DFT results

gaseous SeCl(SMe), name: chloro(methanethiolato)selenium
functional: ωB97M-V without VV10//ωB97X-D3(BJ)
μ: 2.32 D

gaseous HiPr-fmd, name: N,N'-diisopropylformamidine
functional: ωB97M-V without VV10//ωB97X-D3(BJ)
μ: 2.10 D
mean static electronic polarizability ⟨α⟩: 16.4 Å3

gaseous Rh(acac)(NH2)2(CO), acac: acetylacetonate
functional: ωB97X-D3(BJ)
dipole moment μ: 2.84 D

gaseous Sn(NH2)2
functional: PBE0-D3(BJ)
electric dipole moment: 0.47 D
HOMO eigenvalue: -6.72 eV
calculated E_LUMO − E_HOMO: 5.46 eV
ZPVE: 128.7 kJ/mol
standard entropy S° at 298 K: 312 J/(mol K)
harmonic wavenumber of the strongest infrared band: 247 cm⁻¹

gaseous Ru(C6H6)(chd), name: (benzene)(1,3-cyclohexadiene)ruthenium
functional: ωB97M-V without VV10//ωB97X-D3(BJ)
μ: 2.11 D

gaseous Zn(N(CH3)2)Cl
functional: ωB97X-D3(BJ)
dipole moment μ: 2.18 D

an isolated pair of neutral Mg and I atoms, lowest electronic state found, positive if the I end is positive
functional: scalar-relativistic r2SCAN
net electric dipole at a pair distance of 1.8 Å: -0.18 D
net electric dipole at a pair distance of 2 Å: -0.79 D
net electric dipole at a pair distance of 2.2 Å: -1.54 D
net electric dipole at a pair distance of 2.4 Å: -2.41 D

gaseous [TiBr4]2
functional: PBE0-D3(BJ)
electric dipole moment: 0.00 D
HOMO eigenvalue: -8.63 eV
calculated E_LUMO − E_HOMO: 4.98 eV
ZPVE: 22.8 kJ/mol
standard entropy S° at 298 K: 620 J/(mol K)
harmonic wavenumber of the strongest infrared band: 401 cm⁻¹

gaseous Sc(SiHCl2)Br2
functional: ωB97X-D3(BJ)
dipole moment μ: 1.89 D

gaseous SnO2, name: tin dioxide
functional: ωB97M-V without VV10//ωB97X-D3(BJ)
μ: 0.01 D

gaseous Mg(OiPr)2
functional: PBE0-D3(BJ)
electric dipole moment: 0.00 D
HOMO eigenvalue: -7.07 eV
calculated E_LUMO − E_HOMO: 6.02 eV
ZPVE: 512.7 kJ/mol
standard entropy S° at 298 K: 476 J/(mol K)
harmonic wavenumber of the strongest infrared band: 1274 cm⁻¹

gaseous WHCl4, name: tetrachlorohydridotungsten
functional: ωB97M-V without VV10//ωB97X-D3(BJ)
μ: 1.13 D

gaseous SiPhCl2, name: dichloro(phenyl)silicon
functional: ωB97M-V without VV10//ωB97X-D3(BJ)
μ: 2.52 D

gaseous NiH(NH2)Cl2
functional: ωB97X-V
remark: spin-contaminated; a species has a lower, rearranged form
dipole moment μ: 2.46 D

an isolated pair of neutral Cr and Ag atoms, lowest electronic state found, positive if the Ag end is positive
functional: scalar-relativistic r2SCAN
net electric dipole at a pair distance of 0.6 Å: -2.75 D
net electric dipole at a pair distance of 0.7 Å: -2.25 D
net electric dipole at a pair distance of 0.8 Å: -2.24 D
net electric dipole at a pair distance of 0.9 Å: -2.44 D
net electric dipole at a pair distance of 1 Å: -2.61 D
net electric dipole at a pair distance of 1.1 Å: -2.62 D

gaseous ZrCp2I2
functional: PBE0-D3(BJ)
electric dipole moment: 5.31 D
HOMO eigenvalue: -6.61 eV
calculated E_LUMO − E_HOMO: 4.30 eV
ZPVE: 450.6 kJ/mol
standard entropy S° at 298 K: 499 J/(mol K)
harmonic wavenumber of the strongest infrared band: 833 cm⁻¹

gaseous SeCl
functional: PBE0-D3(BJ)
electric dipole moment: 0.67 D
HOMO eigenvalue: -6.81 eV
calculated E_LUMO − E_HOMO: 2.36 eV
ZPVE: 2.7 kJ/mol
standard entropy S° at 298 K: 245 J/(mol K)
harmonic wavenumber of the strongest infrared band: 455 cm⁻¹

gaseous CuEt, name: ethylcopper
functional: ωB97M-V without VV10//ωB97X-D3(BJ)
μ: 1.94 D

gaseous MoF5, name: molybdenum pentafluoride
functional: ωB97M-V without VV10//ωB97X-D3(BJ)
μ: 0.71 D

gaseous Ir(acac)(NH2)2(CO)2, acac: acetylacetonate
functional: ωB97X-D3(BJ)
dipole moment μ: 3.06 D

gaseous Zr(OiPr), name: isopropoxozirconium
functional: ωB97M-V without VV10//ωB97X-D3(BJ)
μ: 1.49 D

gaseous PH2(OtBu), name: (tert-butoxy)phosphine
functional: ωB97M-V without VV10//ωB97X-D3(BJ)
μ: 2.09 D

gaseous WBr5
functional: PBE0-D3(BJ)
remark: spin-orbit coupling is treated only roughly
electric dipole moment: 0.82 D
HOMO eigenvalue: -6.82 eV
calculated E_LUMO − E_HOMO: 2.20 eV
ZPVE: 11.2 kJ/mol
standard entropy S° at 298 K: 453 J/(mol K)
harmonic wavenumber of the strongest infrared band: 254 cm⁻¹

gaseous InCl2(NEt2)
functional: PBE0-D3(BJ)
electric dipole moment: 3.69 D
HOMO eigenvalue: -6.68 eV
calculated E_LUMO − E_HOMO: 4.75 eV
ZPVE: 369.0 kJ/mol
standard entropy S° at 298 K: 469 J/(mol K)
harmonic wavenumber of the strongest infrared band: 3000 cm⁻¹

gaseous AlH3(NHMe2), name: (dimethylamine)trihydridoaluminium
functional: ωB97M-V without VV10//ωB97X-D3(BJ)
μ: 5.40 D

Ar–Mn pair (neutral atoms, isolated), lowest electronic state found, positive if the Mn end is positive
functional: scalar-relativistic r2SCAN
net electric dipole at a pair distance of 0.2 Å: -1.40 D
net electric dipole at a pair distance of 0.25 Å: -4.15 D
net electric dipole at a pair distance of 0.3 Å: -4.68 D
net electric dipole at a pair distance of 0.35 Å: -3.19 D
net electric dipole at a pair distance of 0.4 Å: -0.97 D
net electric dipole at a pair distance of 0.45 Å: -0.49 D

gaseous Mo(OEt)4
functional: PBE0-D3(BJ)
electric dipole moment: 1.83 D
HOMO eigenvalue: -5.10 eV
calculated E_LUMO − E_HOMO: 4.07 eV
ZPVE: 737.0 kJ/mol
standard entropy S° at 298 K: 605 J/(mol K)
harmonic wavenumber of the strongest infrared band: 1089 cm⁻¹

gaseous Ga(thd)3, thd: 2,2,6,6-tetramethyl-3,5-heptanedionato
functional: PBE0-D3(BJ)
electric dipole moment: 1.43 D
HOMO eigenvalue: -6.52 eV
calculated E_LUMO − E_HOMO: 5.36 eV
ZPVE: 2228.5 kJ/mol
standard entropy S° at 298 K: 1098 J/(mol K)
harmonic wavenumber of the strongest infrared band: 1574 cm⁻¹

I–Ta pair (neutral atoms, isolated), lowest electronic state found, positive if the Ta end is positive
functional: scalar-relativistic r2SCAN
net electric dipole at a pair distance of 0.4 Å: 1.41 D
net electric dipole at a pair distance of 0.45 Å: 3.20 D
net electric dipole at a pair distance of 0.5 Å: 3.16 D
net electric dipole at a pair distance of 0.6 Å: -2.00 D
net electric dipole at a pair distance of 0.7 Å: -3.11 D
net electric dipole at a pair distance of 0.8 Å: -3.41 D

B–Sc pair (neutral atoms, isolated), lowest electronic state found, positive if the Sc end is positive
functional: scalar-relativistic r2SCAN
net electric dipole at a pair distance of 0.35 Å: 2.09 D
net electric dipole at a pair distance of 0.4 Å: 1.76 D
net electric dipole at a pair distance of 0.45 Å: 1.43 D
net electric dipole at a pair distance of 0.5 Å: 1.20 D
net electric dipole at a pair distance of 0.6 Å: 1.49 D
net electric dipole at a pair distance of 0.7 Å: 2.44 D

gaseous [In(OiPr)3]2
functional: PBE0-D3(BJ)
electric dipole moment: 0.34 D
HOMO eigenvalue: -7.19 eV
calculated E_LUMO − E_HOMO: 6.14 eV
ZPVE: 1544.3 kJ/mol
standard entropy S° at 298 K: 945 J/(mol K)
harmonic wavenumber of the strongest infrared band: 1003 cm⁻¹

gaseous RhHBr2
functional: PBE0-D3(BJ)
remark: a ground state's spin is unsure
electric dipole moment: 2.41 D
HOMO eigenvalue: -7.43 eV
calculated E_LUMO − E_HOMO: 3.19 eV
ZPVE: 24.0 kJ/mol
standard entropy S° at 298 K: 332 J/(mol K)
harmonic wavenumber of the strongest infrared band: 318 cm⁻¹